Calculations on MgAg2SiTe4 in I-4 with r2SCAN+rVV10 yield a mh* (harmonic average over directions) of 0.348 m_0.
With DFT-PBEsol, we obtain for KRbLaYTe2S2 in P2/m a mh* (harmonic average over directions) of 0.388 m_0, a Hill shear modulus of 19.95 GPa, a Hill-averaged Young's modulus of 49.65 GPa, a highest phonon frequency at q = 0 for the cell used in the calculation of 220.6 1/cm, a VRH Poisson's ratio of 0.244 and a longitudinal wave velocity of the polycrystalline aggregate of 3.720 km s⁻¹.
With optB88-vdW, we obtain for Na2BeS2 in Ibam a mh* (harmonic average over directions) of 2.237 m_0.
With DFT-PBEsol, we obtain for Ca3SSe2 in Immm a mh* (harmonic average over directions) of 0.436 m_0, a Hill shear modulus of 36.95 GPa, a Hill-averaged Young's modulus of 90.54 GPa, a VRH Poisson's ratio of 0.225 and a longitudinal wave velocity of the polycrystalline aggregate of 5.427 km s⁻¹.
With DFT-r2SCAN, we obtain for YAl2B2N5 in Imm2 a mh* (harmonic average over directions) of 1.563 m_0.
Calculations on Na2SrSiO4 in I-42m with DFT-PBEsol yield a mh* (harmonic average over directions) of 3.606 m_0, a Hill shear modulus of 23.84 GPa, a Hill-averaged Young's modulus of 64.66 GPa, an elastic stiffness c11 of 158.5 GPa, an elastic stiffness c12 of 6.16 GPa and an elastic stiffness c13 of 56.53 GPa.
With DFT-r2SCAN, we obtain for Zn2AsBr in I-42d a mh* (harmonic average over directions) of 0.729 m_0.
With DFT-r2SCAN, we obtain for Ca2BN2H in R-3m (remark: doubtful) a mh* (harmonic average over directions) of 5.940 m_0.
With rVV10, we obtain for TeAsF in P3m1 (remark: doubtful: it relaxed to a cell whose proportions differ from the given one's by over 8%) a mh* (harmonic average over directions) of 0.348 m_0, a Hill shear modulus of 19.91 GPa, a Hill-averaged Young's modulus of 52.14 GPa, an elastic stiffness c11 of 102.7 GPa and an elastic stiffness c12 of 38.21 GPa.
Calculations on Ca4Cd2SbAsBi2 in Cm with SCAN+rVV10 yield a mh* (harmonic average over directions) of 0.101 m_0.
Calculations on Cs2LiSb in F-43m with optB88-vdW yield a mh* (harmonic average over directions) of 0.762 m_0.
Calculations on Ag2ZnSnS2Te2 in Fmm2 with DFT-HSE06 (remark: doubtful: the gap is so narrow that the bands may be inverted) yield a mh* (harmonic average over directions) of 0.478 m_0.
Calculations on CaInAlCl4F2 in C2 with DFT-r2SCAN (remark: doubtful) yield a mh* (harmonic average over directions) of 3.400 m_0.
Calculations on Al6AsN5 in P31m with DFT-PBEsol (remark: doubtful) yield a mh* (harmonic average over directions) of 1.605 m_0.
With MS-B86bl, we obtain for InAl4NAs4 in Imm2 a mh* (harmonic average over directions) of 0.229 m_0.
Calculations on Cs2RuO2Cl4 in I4/mmm with DFT-PBEsol yield a mh* (harmonic average over directions) of 3.346 m_0.
With r2SCAN+rVV10, we obtain for Cs2FeGeTe4 in I-42m a mh* (harmonic average over directions) of 1.468 m_0 and a largest local spin magnetic moment μ_spin of 3.521 Bohr magnetons.
Calculations on Cs4AuBr3 in Cmmm with DFT-r2SCAN (remark: doubtful) yield a mh* (harmonic average over directions) of 2.364 m_0.
Calculations on MgCd2Zn3Te6 in P3m1 with DFT-r2SCAN yield a mh* (harmonic average over directions) of 0.337 m_0.
With rev-vdW-DF2, we obtain for Rb2GeAs2 in Ibam a mh* (harmonic average over directions) of 0.901 m_0.
Calculations on Cd2HgSSe2 in P3m1 with DFT-r2SCAN yield a mh* (harmonic average over directions) of 0.131 m_0.
With DFT-r2SCAN, we obtain for LiBaSF in P4/nmm a mh* (harmonic average over directions) of 1.162 m_0.
Calculations on NaBGeO4 in I-4 with DFT-PBEsol (remark: doubtful) yield a mh* (harmonic average over directions) of 2.542 m_0.
With DFT-r2SCAN, we obtain for ScAlO3 in R-3 (remark: doubtful) a mh* (harmonic average over directions) of 2.022 m_0.